Calculated properties

With r2SCAN, we obtain for Ga₄SrO₇ in Pmn2₁ an energy above hull (E_hull) of 67 meV per atom, an E_coh of 4.99 eV per atom and a density of 4.69 g/cm^3.

With r2SCAN, we obtain for SnPd₃Ca₂ in R3̄m a Ca 3d contribution to N(E_F) in states per eV per Ca atom of 0.15, a Pd 4d contribution to N(E_F) in states per eV per Pd atom of 0.12, a Sn 5s contribution to N(E_F) in states per eV per Sn atom of 0.059 and a Sn 5p contribution to N(E_F) in states per eV per Sn atom of 0.24.